Calculated properties

ZrTi4N5 (110) (I4/mmm), film thickness 8.5 Å / LDA / DOS near EF (about ±0.2 eV): 0.472 states/eV per atom
TaGeC2 (10-10) (P6_3mc), film thickness 5.6 Å / PBE / DOS near EF (about ±0.2 eV): 0.243 states/eV per atom
La, (0001) film, about 9 Å thick, with Sc for the outermost La / PBEsol (remark: doubtful: the average over energy may be far from the value at the Fermi level itself, and can even change the other way) / DOS near EF (about ±0.2 eV): 3.332 states/eV per atom
TiRuGe (001) (P4/nmm), film thickness 12.1 Å / PBEsol / DOS near EF (about ±0.2 eV): 0.472 states/eV per atom
CaAg (010) (Cmcm), film thickness 17.1 Å / LDA (remark: doubtful) / DOS near EF (about ±0.2 eV): 0.640 states/eV per atom
TaNbN2 (11-20) (P-6m2), film thickness 5.8 Å / vdW-DF-cx / DOS near EF (about ±0.2 eV): 0.616 states/eV per atom
VOClBr (Imm2) / vdW-DF-C09 / DOS near EF (about ±0.2 eV): 0.439 states/eV per atom / average vF: 1.371 10⁵ m/s / spin polarisation near the Fermi level: 99.88 % / maximum local spin moment: 1.100 μ_B
HfNbCN (110) (P4/mmm), film thickness 11.2 Å / LDA (VWN) / DOS near EF (about ±0.2 eV): 0.417 states/eV per atom